Calculated properties

At the LAK on r2SCAN+rVV10 geometries level, Nb_Hf-doped HfS₂ (P-3m1) at 2.08% site fraction, 3.1×10²⁰ Nb/cm³ (bulk layered crystal, periodic array of neutral dopants, at the undoped r2SCAN+rVV10 lattice, site symmetry 2/m, no spin-orbit coupling) (remark: not checked against measurements; another form is close in energy, and other methods may prefer it) shows a first moment of the minority-spin Nb d-derived conduction-band level, measured from the VBM of 1.66 eV, a bottom of the Nb d level in the conduction band in the minority-spin channel, referenced to the valence band maximum of 1.50 eV, a top of the minority-spin-channel Nb d band inside the conduction band, referenced to the VBM of 1.74 eV, an occupancy of the minority-spin Nb d level in the conduction band of 0.0 % and a Nb weight of the minority-spin Nb d level in the CB of 41 %.